First-principles data

Compound & Case & Functional & Remark & Thermochemical threshold at 0 K [eV] \\
\hline
H⁺ fragment ion production via e⁻ + C$_{2}$H → C2 + H⁺ + 2e⁻ in the gas phase & parent molecule: ethynyl radical & r2SCAN-D4//ωB97X-D3(BJ) & not checked against measurements & 18.53 \\
Cl⁺ fragment ion production via e⁻ + LaCl$_{3}$(AsH$_{3}$) → LaCl$_{2}$(AsH$_{3}$) + Cl⁺ + 2e⁻ in the gas phase & - & B2GP-PLYP-D3(BJ)//ωB97X-D3(BJ) & not checked against measurements & 18.48 \\